reaction Ni(dmap)2(g) + 2/3 Si3H8(g) → NiSi2(s) + Hdmap(g) + CH3N(CH3)CH2C(CH3)O(g) + 8/3 H2(g), Hdmap: 1-dimethylamino-2-propanol, dmap: 1-dimethylamino-2-propoxide by r²SCAN+rVV10//rev-vdW-DF2 (remark: this method missed its lab check, putting depositions too far uphill) -> electronic reaction energy -1.19 eV, reaction free energy with each gas at 1 bar (200 °C) -3.42 eV, reaction free energy with each gas at 1 bar (300 °C) -3.85 eV, reaction free energy with each gas at 1 bar (400 °C) -4.27 eV
intermediate in the aqueous oxidation of the Si-C bond of Si(OH)F2-CH2SiH3 (a cluster model of SiC or SiCO) by H2SO5, 3 further explicit waters, etchant at 1 mol/L, its parts already together, multistep oxidation; at this point: adduct by ωB97M-V/SMD//B3LYP-D4 -> Si-C Wiberg bond order (bond to the leaving group) 0.77, intrinsic atomic orbital charge on the central Si 1.88 e, intrinsic atomic orbital charge on the leaving C -1.13 e
water attack on cluster-modeled WO<sub>3</sub> (WO<sub>2</sub>(OH)-OWO<sub>2</sub>OH) with W-O bond rupture in aqueous solution, no additional explicit H2O molecules, 1 mol/L etchant, hydrolytic route by ωB97M-V/SMD//B3LYP-D4 (remark: this method missed its lab check; the metal has fewer neighbors than in many solids, so may react far more easily than its film; the metal may hold too few waters; ωB97M-V's barriers on metals are below measured ones; forms with a further bridge, which can be much lower, were left out) -> gas-phase electronic part of the Gibbs energy barrier at 25 °C -4.6 kJ/mol, continuum solvation part of the Gibbs energy barrier at 25 °C 33.2 kJ/mol, zero-point part of the Gibbs energy barrier at 25 °C -5.2 kJ/mol, thermal enthalpy part of the Gibbs energy barrier at 25 °C -2.3 kJ/mol, entropic (-TΔS) part of the Gibbs energy barrier at 25 °C 4.4 kJ/mol
amorphous multicomponent oxide with In, Ga and Zn cations in a mole ratio of 1:3:2, Zn atom (neighbours O at 1.87, 1.92, 1.97 and 2.30 Å; nearest metal Ga at 2.87 Å; 2.61 Å from the defect) at an O vacancy (charge +2; the missing O was bonded to 2 Ga and 1 Zn; nearest metals Ga at 1.9 Å, Zn at 2.6 Å, Ga at 2.6 Å, Ga at 3.3 Å and Zn at 3.4 Å) by r²SCAN ΔSCF (remark: not checked against measurements; a learned potential made the glass; without the cell's charged background, about 0.2 eV higher per unit of positive charge) -> core-level Zn 2p binding-energy shift (relative to its element's mean in the defect-free film) 0.03 eV
2H-AlN, H-C pair (H<sub>i</sub>–C<sub>N</sub>), charge +4, C1 symmetry, local vibrational mode: the highest of 4, mainly a stretch of C-H by DFT-r2SCAN (remark: the structure may be metastable in r2SCAN) -> isotope shift of the harmonic wavenumber (D in place of the defect's H) -847.0 cm-1, harmonic H/D wavenumber ratio (D in place of the defect's H) 1.363, isotope shift of the harmonic wavenumber (¹³C in place of ¹²C at the defect's C) -8.8 cm-1
amorphous In-Zn oxide (In:Zn = 1:1), In atom (bonded to 6 O; 3.91 Å from the defect) at an O vacancy with one H 2.3 Å away (charge -1; as H on metal; the missing O was bonded to 1 In and 3 Zn; the metals nearest to the vacant site are In at 1.9 Å, Zn at 2.0 Å, Zn at 2.2 Å, Zn at 2.2 Å and In at 3.0 Å) by HSE06 on r²SCAN geometries (remark: such values missed their lab check, which had only other elements; a learned potential made the glass; it may ionize in a larger cell; metals trap two of the electrons, and in HSE06 such forms are almost never as stable as charge +1) -> quadrupole coupling C_Q of ¹¹⁵In 175 MHz
HfZrO<sub>4</sub> (Pc, #7), vacancy-Y pair (V<sub>O</sub>–Y<sub>Hf</sub>), polar orthorhombic phase, Hf and Zr in alternate (001) planes, charge 0, spin 1/2, on the O site with 2 Hf and 1 Zr at a mean 2.11 Å, about C1 symmetry, nucleus: Zr with 7 O at 2.04 to 2.28 Å, 3.54 Å from the atom with the most spin by r²SCAN on HSE06 geometries (remark: the isotropic part is numerically unsure by about 3 MHz; the isotropic part lacks core polarization; in a test radical the isotropic part was over 25% off the all-electron value) -> isotropic ⁹¹Zr hyperfine coupling a -11.4 MHz
N-doped Σ7 (321)[-111] symmetric tilt grain boundary of fcc Cu, at interstitial sites, 1.05 atoms nm⁻² of solute by PBEsol + Landauer transport (remark: the same calculation in r2SCAN missed its lab check on pure metals' clean boundaries; may not be converged) -> specific resistance added to the clean boundary's 0.152 fΩ m², specific resistance 0.307 fΩ m², mean electron reflection probability 26.0 %, Landauer conductance per area 0.8476 ×10¹⁵ S/m²
protolytic elimination of CH<sub>4</sub> from W(CH<sub>3</sub>)<sub>6</sub> + HI to form W(CH<sub>3</sub>)<sub>5</sub>I in the gas phase by PW6B95-D3(BJ)//ωB97X-D3(BJ) (remark: the same calculation in ωB97M-V missed its lab check on transition metals' reaction enthalpies) -> reaction enthalpy at 298 K -150.9 kJ/mol
gaseous SiMe3(hfac), name: (hexafluoroacetylacetonato)trimethylsilane by ωB97M-V without VV10//ωB97X-D3(BJ) -> dipole moment 2.26 D
diamond-cubic Ge (Fd-3m), Au on Ge's site, in its lowest form at each charge by DFT-HSE06 (remark: the spin is unsure; a charge isn't stable at this strain) -> change in formation energy at -2% biaxial strain in the (001) plane in the most favourable orientation (charge 0) 35 meV, change in formation energy at +2% biaxial strain in the (001) plane in the most favourable orientation (charge 0) -79 meV
aqueous [Hg(C10H12N2O8)(H2O)]²⁻, distorted capped trigonal prismatic, singlet, ligand bound by 2 amine N and 4 carboxyl O; ligand, in any protonation state: ethylenediaminetetraacetate by B3LYP-D4/C-PCM with no outer waters -> shortest bond length from Hg to the ligand's carboxyl O 2.370 Å, longest bond length from Hg to the ligand's carboxyl O 2.652 Å, bond length from Hg to the ligand's amine N 2.442 Å, bond length from Hg to water 2.662 Å
amorphous SiO2 with 4.1 OH per nm², Cl atom (in Cl2Sn; bonded to Sn; one of 2 alike) of the adsorbed product of the step O-H* + O-SnCl3* → (O)2SnCl2* + HCl (earlier: SnCl4 binds at O-H and loses Cl as HCl), coverage 0.69 per nm² by r²SCAN+rVV10 (remark: one small patch, and a learned potential made the glass; the surface is metastable, as it has a lower form; the product may have lower forms) -> bond length Cl-Sn 2.29 Å, height above the adsorbate-free surface's top heavy atom -1.0 Å
reaction Ru(cymene)(chd)* → Ru(cymene)* + chd* on Ru(10-11), chd: 1,3-cyclohexadiene, cymene: p-cymene by rev-vdW-DF2 (remark: this method puts whole depositions too far uphill) -> reaction energy (each species adsorbed separately) -3.32 eV
the reaction HCHO* → HCO* + H* on Rh(111) precovered with 2.5 Me-amd per nm², 1.57 nm² cell, Me-amd: N,N'-dimethylacetamidinate by RPBE//rev-vdW-DF2 -> activation barrier from the adsorbed reactant 0.12 eV, reverse activation barrier from the separately adsorbed products 0.67 eV
amorphous In-Zn mixed oxide with a molar In-to-Zn ratio of 5:1, O atom (bonded to 3 In; 3.17 Å from the defect) at an O vacancy (charge 0; the missing O was bonded to 3 In; nearest metals In at 1.6 Å, In at 1.7 Å, In at 2.0 Å and In at 3.8 Å) by HSE06 on r²SCAN geometries (remark: such values missed their lab check; a learned potential made the glass) -> quadrupole coupling C_Q of ¹⁷O 3.83 MHz
the aqueous cleavage of the Ge-Si bond of GeH2(SiH3)-SiH3 (a cluster model of SiGe) by HF2⁻, 2 further explicit waters, etchant at 1 mol/L, direct path with no adduct by B3LYP-D4/C-PCM (remark: this method missed its lab check; ωB97M-V's barriers for Ge and SiGe are far above those from measured etch rates) -> Gibbs energy rise at 25 °C (between the two points that set ωB97M-V's barrier) 167.1 kJ/mol
amorphous In-Ga-Zn oxide (In:Ga:Zn = 5:1:6), Zn atom (bonded to 5 O; to 6 O without the defect; 3.53 Å from the defect) at an O vacancy (charge +2; the missing O was bonded to 1 In, 1 Ga and 2 Zn; nearest metals Zn at 1.9 Å, Zn at 2.2 Å, Ga at 2.4 Å, In at 2.6 Å and Zn at 3.1 Å) by HSE06 on r²SCAN geometries (remark: such values missed their lab check; a learned potential made the glass) -> quadrupole coupling C_Q of ⁶⁷Zn 21.2 MHz
hexagonal La2O3 (P-3m1), Sr on La's site next to a vacancy of O, charge 0, spin 1/2, on the O site with 6 La at a mean 2.73 Å, about Cs symmetry, nucleus: La with 7 O at 2.36 to 2.72 Å, 6.18 Å from the atom with the most spin by DFT-HSE06 (remark: the isotropic part lacks core polarization) -> principal ¹³⁹La hyperfine value (smallest in size) 11.3 MHz, principal ¹³⁹La hyperfine value (middle in size) 11.3 MHz, principal ¹³⁹La hyperfine value (largest in size) 11.9 MHz
InAl<sub>7</sub>N<sub>8</sub> (Cm, #8), Al-site Pd, ordered alloy, Wyckoff position 2a, coordinated by 4 N at an average distance of 1.91 Å by DFT-r2SCAN -> Bader charge of the Pd atom (defect charge +2) 0.96 e, Bader charge of the Pd atom (defect charge +1) 0.85 e, Bader charge of the Pd atom (defect charge 0) 0.73 e, Bader charge of the Pd atom (defect charge -1) 0.52 e, Bader charge of the Pd atom (defect charge -2) 0.20 e, Bader charge of the Pd atom (defect charge -3) -0.32 e
Zn4SeS3 (P-43m), Rh on Zn's site, an ordered alloy by DFT-HSE06 -> emission width at 300 K (hole capture at charge -1) 0.36 eV
reaction CoCp(CO)2* → Co(cyclo[CCHCHCHCH])(CO)2* + H* on Si-terminated CoSi2(111) precovered with 8.1 Cl per nm², simulation cell of 1.49 nm² in the surface plane by r²SCAN+rVV10//rev-vdW-DF2 (remark: the same calculation in rev-vdW-DF2 missed its lab check on clean surfaces' barriers; the surface itself rearranges; the layer rearranges into a higher form than its reference, and a lower one may exist; it binds differently on the clean surface) -> energy of the transition state less that on the clean surface, both relative to the gas 2.92 eV
CuAu-I ordered InGaAs<sub>2</sub> (P-4m2, #115), Ga-site Au, ordered phase of the alloy, minimum-energy defect configuration at each q by DFT-r2SCAN (remark: not checked against measurements) -> relaxation volume (charge -1, Fermi level at the valence band top) 3.8 Å³, relaxation volume (charge -1, Fermi level at the conduction band bottom) -11.6 Å³, slope of the formation energy with tensile biaxial strain in the (001) plane (charge -1, Fermi level at the valence band top) -51 meV/%, slope of the formation energy with tensile strain under uniaxial stress along [100] of the tetragonal cell (charge -1, Fermi level at the valence band top) -25 meV/%
cubic Y2O3 (Ia-3), interstitial S, in the lowest form on its migration path by DFT-HSE06 (remark: not checked against measurements) -> lowest principal value of the elastic dipole (positive if it expands the crystal) (charge +2, Fermi level at the valence band top) 7.8 eV, middle principal value of the elastic dipole (positive if it expands the crystal) (charge +2, Fermi level at the valence band top) 17.3 eV, highest principal value of the elastic dipole (positive if it expands the crystal) (charge +2, Fermi level at the valence band top) 19.0 eV
β-Si<sub>3</sub>N<sub>4</sub>(0001) slab with 6.0 NH<sub>2</sub> and 6.0 NH surface sites per nm², reaction Si-N-H* + Si2Cl6 → Si-N-Si(SiCl3)Cl2* + HCl (next cycle's ligand exchange; following N-H* + SiCl4 → N-SiCl3* + HCl and then N-SiCl3* + NH3 → N-SiCl2(NH2)* + HCl and then N-SiCl2(NH2)* + NH3 → N-SiCl(NH2)2* + HCl and then N-SiCl(NH2)2* + NH3 → N-Si(NH2)3* + HCl; the grafted Si is bonded to one NH of the surface; SiCl3 = trichlorosilyl), periodic cell with a 1.50 nm² cross section by r²SCAN+rVV10 -> highest occupied level of the slab (before the step, relative to vacuum) -4.33 eV, lowest unoccupied level of the slab (before the step, relative to vacuum) -0.68 eV, change in the cell's outward dipole (at the transition state, from the surface before the step) -0.70 e Å, Hirshfeld charge of the reacting N atom (at the transition state) -0.27 e
a-Si<sub>2</sub>N<sub>2</sub>O (1.7 NH<sub>2</sub> nm⁻², 3.4 OH nm⁻², 3.4 NH nm⁻²), etch step (*NH)2(*O)Si(OH) + HF(g) → (*NH)2SiF(OH) + *OH (HF breaking the Si-O back bond), at the silicon atom that originally has 1.62 and 1.66 Å Si-O bonds and 1.70 and 1.73 Å Si-N bonds, losing the 1.66 Å bond, 1.18 nm² per cell by r²SCAN+rVV10 (remark: one patch of a glass that a learned potential made; one site of one small amorphous model; the surface is metastable, as it has a lower form) -> Si-F distance at the transition state (a bond that the reaction forms) 2.04 Å, O-H distance at the transition state (a bond that the reaction forms) 1.03 Å, F-H distance at the transition state (a bond that the reaction breaks) 1.49 Å, Si-O distance at the transition state (a bond that the reaction breaks) 1.87 Å, lower bound on the transition state's imaginary frequency 307 cm-1
initially bare Au(111), after adsorbing 1.1 O per nm², reaction H2O(g) → O(surface) + H2(g), 0.87 nm² cell by rev-vdW-DF2//r²SCAN+rVV10 (remark: r2SCAN+rVV10 missed its lab check) -> mean reaction energy (from zero up to this coverage) 2.29 eV
product complex of the gas-phase protolysis Mo(N(CH3)2)4 + (CH3)2NNH2 → Mo(CH3N(CH3)NH)(N(CH3)2)3 + HN(CH3)2, singlet state by ωB97X-D3(BJ) -> entropy at 298 K and 1 bar relative to the separated reactants -184.6 J/(mol K), total Hirshfeld charge on the first reactant's atoms 0.08 e
alpha-TeO<sub>2</sub>, Te-site vanadium by DFT-HSE06 (remark: a further charge may be stable; this method missed its lab check) -> highest stable charge 1 e, lowest stable charge -3 e
near-interface Ga dangling bond (N3 backbonds) + SH, SiO<sub>2</sub> on polar Al<sub>0.25</sub>Ga<sub>0.75</sub>N, in the Al<sub>0.25</sub>Ga<sub>0.75</sub>N layer, 0.6 Å from its metal-polar (0001) boundary with SiO<sub>2</sub> (interface 1) by DFT-HSE06 (remark: one site in one model; the passivant also bonds to other atoms; the passivant doesn't stay bonded at the defect; the defect moves or rebonds away from this site; its depth differs with its charge; this method missed its lab check) -> isotropic S-33 hyperfine coupling of the atom with the most spin (charge state +1) 10.8 MHz
(001) surface of aminated monoclinic HfO<sub>2</sub> with bridge-bonded NH<sub>2</sub> (3.8 nm⁻²) and bridge-bonded OH (3.8 nm⁻²), recoil ejection of Hf from the surface, kick along the outward normal to the Hf atom, which has 5 Hf-O and 1 Hf-N bonds to the surface and lies 2.15 Å below the highest atom, 1.06 nm² cell at 0 K, one trajectory after a recoil of 12.29 eV, the departing fragment being the kicked atoms with any ligands that hung on them, less any that have broken away by r²SCAN molecular dynamics (remark: may be off, as the trajectory didn't conserve energy well) -> magnetic moment within the departing fragment's atomic spheres (at 14.8 fs) 0.00 μB, magnetic moment within the departing fragment's atomic spheres (at 31.3 fs) 0.00 μB, magnetic moment within the departing fragment's atomic spheres (at 50.8 fs) 0.00 μB, magnetic moment within the departing fragment's atomic spheres (at 76.3 fs) 0.00 μB, magnetic moment within the departing fragment's atomic spheres (at 109.3 fs) 0.00 μB, magnetic moment within the departing fragment's atomic spheres (at 154.3 fs) 0.00 μB
Al<sub>2</sub>O<sub>3</sub> on GaAs(001) with As termination, As atom (bonded to 2 Ga at 2.40 to 2.42 Å and 1 Al at 2.68 Å; 0.0 Å from the defect's centre; 0.7 Å into the GaAs from the interface) at an As dangling bond (backed by two Ga and one Al) (charge -1; 0.7 Å into the GaAs from the interface) in a stack by DFT-HSE06 (remark: one small model of the interface) -> intrinsic-atomic-orbital (IAO) charge of As (ground state) -0.37 e